Calculated properties

one Ga atom on defect-free freestanding single-layer 1T-PtS2 by rev-vdW-DF2 on r²SCAN+rVV10 geometries (remark: not checked against measurements; a trap on the path costs more to leave) => penetration barrier through the sheet from the landing site 2.76 eV
one Bi atom on free-standing monolayer 1H-WSe2 with two Se vacancies, one in each face and as close as they can be by HSE06+rVV10 on r²SCAN+rVV10 geometries (remark: not checked against measurements) => penetration barrier through the sheet from the landing site 2.86 eV
one W atom on free-standing pristine monolayer 1H-MoS2, at 2% biaxial tension by HSE06+rVV10 on r²SCAN+rVV10 geometries (remark: not checked against measurements) => penetration barrier through the sheet from the landing site 1.92 eV
one Mo atom on suspended single-layer 1H-WSe2 with a pair of neighbouring V_Se in the upper face by RPBE on r²SCAN+rVV10 geometries (remark: not checked against measurements; the top is a crossing of two electronic states; from below, a trap on the path costs more to leave; assumes that the spin changes freely) => permeation barrier through the sheet from the upper side, relative to the adsorption site where the atom lands 3.44 eV, energy barrier for penetration through the sheet from below, measured from the landing site 0.09 eV
one Ta atom on free-standing pristine monolayer 1T-SnS2 by r²SCAN+rVV10 (remark: not checked against measurements; may not be converged; a trap on the path costs more to leave) => penetration barrier through the sheet from the landing site 1.99 eV
single Ni adatom on free-standing monolayer h-BN with one B monovacancy under 6% biaxial tensile strain by rev-vdW-DF2 on r²SCAN+rVV10 geometries (remark: not checked against measurements; the top is a crossing of two electronic states; leaving the opening costs more) => penetration barrier through the sheet from the landing site 0.09 eV
one Sc atom on free-standing monolayer h-BN with a six-atom hole (one ring) whose 6 rim atoms each carry one H by rev-vdW-DF2 on r²SCAN+rVV10 geometries (remark: not checked against measurements) => penetration barrier through the sheet from the landing site 0.51 eV
one Na adatom on freestanding perfect h-BN monolayer with the in-plane lattice expanded by 4% biaxially by HSE06+rVV10 on r²SCAN+rVV10 geometries (remark: not checked against measurements) => penetration barrier through the sheet from the landing site 8.39 eV
one Ag atom on defect-free freestanding single-layer 1T-HfSe2 by r²SCAN+rVV10 (remark: not checked against measurements; may not be converged) => penetration barrier through the sheet from the landing site 2.53 eV
one Sr atom on free-standing graphene with a 21.8° tilt boundary of pentagons and heptagons by r²SCAN+rVV10 (remark: not checked against measurements) => penetration barrier through the sheet from the landing site 11.81 eV
single-atom Pb on a suspended graphene monolayer with a 21.8° misorientation tilt grain boundary built from pentagons and heptagons by r²SCAN+rVV10 (remark: not checked against measurements; assumes that the spin changes freely) => penetration barrier through the sheet from the landing site 9.79 eV
one antimony adatom on free-standing graphene bearing a Stone-Wales defect by rev-vdW-DF2 on r²SCAN+rVV10 geometries (remark: not checked against measurements) => penetration barrier through the sheet from the landing site 6.45 eV